Calculated properties

Formula & Case & Theory & Longest Hf bond length in the first coordination shell [Å] & (001) out-of-plane strain [%] \\
\hline
m-HfO2 & (001) biaxial strain, ε = -1.5% & DFT (PBE) & 2.277 & 1.423 \\